Simulation summary

[PBEsol] CdHgMgTe3 in I4mm, no. 107, pressure: 1 GPa: lattice constant a = 4.171 angstrom, c-axis lattice parameter = 18.09 angstrom, volumetric mass density = 7.598 g/cm^3, average nearest-neighbor distance = 2.942 angstrom, mean distance between the magnesium site and the 6 closest atoms = 2.952 angstrom
[PBEsol] Ba4Au8SnBiAs6 in I-42m, no. 121: formation energy = -0.57 eV atom⁻¹
[r2SCAN] InB6Sb7 in R3, no. 146: cell volume per atom = 20.0 Å³/atom
[r2SCAN+rVV10] MoSn2S2Se4 in C2/m, no. 12: net spin moment = 0.22 μB per atom
[PET-OMAD-S (machine-learned potential)] ordered Pb3Ge1.5Si2.5 in R3m, no. 160: formation energy = 0.33 eV atom⁻¹
[LDA (VWN)] La3Rh2NiSn3 in P-62m, no. 189: N(E) within ~0.2 eV of EF = 0.604 states/eV per atom
[PBEsol] Ti2RuRh5 in I4/mmm, no. 139: cell volume per atom = 13.7 Å³/atom
[PET-OMat-S (machine-learned potential)] VCoGe in F-43m, no. 216: cell volume per atom = 14.0 Å³/atom